crystal  symmetry  system  functional  remark  total magnetic moment per atom [μB per atom]  experimental value
Co₅PdNi₆  Cmmm  (010) face, 15.7 Å film  HSE06  -  1.25  -
Ag₂CrO₂  P3̄m1  (101̄0) face, 7.6 Å film  PBEsol+U  -  0.56  -
DyAgSn  P6₃mc  -  SCAN+rVV10  -  1.63  -
K₂VBr₆  C2/m  -  r2SCAN+SOC  -  0.11  -
RbMgCrBr₆  P312  -  HISS  -  0.33  -
Mg2FeGa3  P63/mmc  (10-10) surface, 13.5 Å film  HSE06  -  0.38  -
BaY₃Ru  -  film with its surfaces parallel to the (001) planes, about 13 Å thick (on the ordered crystal's own axes), with La for the outermost Ba  HSE06  -  0.25  -
YFeF₆  Fm3̄m  (001) face, 8.2 Å film  r²SCAN  -  0.62  -
TiFeP  Pnma  (001) face, 6.7 Å film  GGA-PBEsol  -  0.34  -
orthorhombic LuFeO₃  Pnma  (100) face, 8.3 Å film  GGA-PBEsol  doubtful: the cells may be in different spin or electronic states, so their differences needn't come from the stated change  0.59  -
CaCoNiGe2  I-4m2  (100) surface, 4.0 Å film  r²SCAN  -  0.38  -
EuZn₂SiGe  Cmcm  -  mBEEF  -  1.40  -
Cu₂CrSiSe₄  Fmm2  -  r²SCAN  -  0.50  -
VRu  -  film with its surfaces parallel to the (110) planes, about 13 Å thick, with Co for the outermost Ru  r²SCAN  -  0.48  -
Ir2CoPt  R3m  (11-20) surface, 8.1 Å film  HISS  -  0.89  -
BaYb₂NiO₅  -  film with its surfaces parallel to the (100) planes, about 7 Å thick, with Co for the outermost Ni  r²SCAN  4f moments left out  0.28  -
Zr₂VSe₆  R3̄  -  rev-vdW-DF2  -  0.13  -
Mn₂CoZn  -  film with its surfaces parallel to the (110) planes, about 8 Å thick, with Mg for the outermost Zn  HSE06  -  2.33  -
Fe₄Pt₄Ni  I4/mmm  (110) face, 11.4 Å film  LDA  -  1.53  -
MnRhP  Pnma  (010) surface, 5.4 Å film  GGA-PBEsol  -  1.05  -
CeBr₃  P6₃/m  -  HSE06  -  0.25  -
Co₂Ni₂Cu₃  C2/m  -  BEEF-vdW  -  0.63  -
TlMnCl₃  Pnma  -  GGA-PBEsol  -  1.00  -
Ni₅O₈  C2/m  (100) face, 13.5 Å film  HSE06  not the ground state  0.31  -
MnNi₂Zn  Fm3̄m  (110) face, 6.0 Å film  r2SCAN+rVV10  -  1.22  -
Cr₄AlTe₈  F4̄3m  (001) face, 11.1 Å film  HISS  -  0.86  -
CoCr₂Te₄  C2/m  -  HSE06  -  1.06  -
SmCuSb₂  P4/nmm  (100) face, 4.3 Å film  r²SCAN  -  1.46  -
MnNi3  I4/mmm  -  r²SCAN  -  1.42  MnNi3 (Cu3Au type, Pm-3m): saturation moment per atom = 1.1 μB (0 K, ordered state)
ScFeAl₂  P4/mmm  -  r2SCAN+rVV10  -  0.71  -
UAuSn  P6₃/mmc  (112̄0) face, 10.0 Å film  N12  -  1.04  -
Ni7Li3Cu2  Pmm2  -  GGA-PBEsol  -  0.20  -